the gas-phase dissociative electron attachment e⁻ + BCl(OH2) → B(OH2)⁻ (as loosely held pieces) + Cl
functional: r2SCAN-D4//ωB97X-D3(BJ)
remark: not checked against measurements
thermodynamic energy threshold E_thr at 0 K: -0.62 eV

gas-phase dissociative electron attachment e⁻ + GeF4(NCMe) → GeF4⁻ + MeCN, NCMe: acetonitrile
functional: PBE0-D3(BJ)//ωB97X-D3(BJ)
remark: not checked against measurements
thermodynamic energy threshold E_thr at 0 K: -1.18 eV

gas-phase dissociative ionization e⁻ + Ru(MeCp)(NH2) → Ru(MeCp)⁺ + NH2 + 2 e⁻
functional: B2GP-PLYP-D3(BJ)//ωB97X-D3(BJ)
remark: not checked against measurements
thermodynamic energy threshold E_thr at 0 K: 9.48 eV

gas-phase dissociative ionization e⁻ + BH2Me → BH2 + CH3⁺ + 2 e⁻
functional: B2GP-PLYP-D3(BJ)//ωB97X-D3(BJ)
remark: not checked against measurements
thermodynamic energy threshold E_thr at 0 K: 14.17 eV

the gas-phase dissociative ionization e⁻ + TiCl2(NH2) → TiCl(NH2) + Cl⁺ + 2 e⁻
functional: PBE0-D3(BJ)//ωB97X-D3(BJ)
remark: not checked against measurements
thermodynamic energy threshold E_thr at 0 K: 17.78 eV

the gas-phase dissociative ionization e⁻ + MeCN → CN⁺ + CH3 + 2 e⁻, parent molecule: acetonitrile
functional: CCSD(T)//ωB97X-D3(BJ)
thermodynamic energy threshold E_thr at 0 K: 19.20 eV

gas-phase dissociative ionization e⁻ + SnH3Me → SnH2Me + H⁺ + 2 e⁻
functional: PBE0-D3(BJ)//ωB97X-D3(BJ)
remark: not checked against measurements
thermodynamic energy threshold E_thr at 0 K: 16.75 eV

F⁻ formation from gaseous TiF₄(PH₃) by electron-induced ion-pair dissociation, leaving TiF₃(PH₃)⁺
functional: B2GP-PLYP-D3(BJ)//ωB97X-D3(BJ)
remark: not checked against measurements
thermodynamic energy threshold E_thr at 0 K: 9.37 eV

gas-phase dissociative ionization e⁻ + SnCl3(SMe) → SnCl3⁺ + SMe + 2 e⁻
functional: PBE0-D3(BJ)//ωB97X-D3(BJ)
remark: not checked against measurements
thermodynamic energy threshold E_thr at 0 K: 11.36 eV

the gas-phase dissociative electron attachment e⁻ + c-C4H8 → C4H7 (SMILES [CH]1CCC1) + H⁻, parent molecule: cyclobutane
functional: CCSD(T)//ωB97X-D3(BJ)
remark: not checked against measurements
thermodynamic energy threshold E_thr at 0 K: 3.50 eV

F⁻ formation from gaseous SnFCl by electron-induced ion-pair dissociation, leaving SnCl⁺
functional: PBE0-D3(BJ)//ωB97X-D3(BJ)
remark: not checked against measurements
thermodynamic energy threshold E_thr at 0 K: 8.93 eV

the gas-phase dissociative ionization e⁻ + GaH3(NMe3) → GaH3⁺ (as loosely held pieces) + NMe3 + 2 e⁻
functional: CCSD(T)//ωB97X-D3(BJ)
remark: not checked against measurements
thermodynamic energy threshold E_thr at 0 K: 11.44 eV

OCH₂CF₃⁻ + SnCl₃ fragmentation channel in DEA to gaseous SnCl₃(OCH₂CF₃)
functional: B2GP-PLYP-D3(BJ)//ωB97X-D3(BJ)
remark: not checked against measurements
thermodynamic energy threshold E_thr at 0 K: 0.70 eV

gas-phase dissociative electron attachment e⁻ + AlH2Me → AlHMe⁻ + H
functional: ωB97M-V//ωB97X-D3(BJ)
remark: not checked against measurements
thermodynamic energy threshold E_thr at 0 K: 2.70 eV

the gas-phase dissociative electron attachment e⁻ + TiF(NMe2) → Ti(NMe2) + F⁻
functional: ωB97M-V//ωB97X-D3(BJ)
remark: not checked against measurements; a ground state's spin is unsure
thermodynamic energy threshold E_thr at 0 K: 3.17 eV

gas-phase dissociative electron attachment e⁻ + WO2(OH)(OtBu) → WO(OH)(OtBu) + O⁻
functional: r2SCAN-D4//ωB97X-D3(BJ)
remark: not checked against measurements
thermodynamic energy threshold E_thr at 0 K: 5.85 eV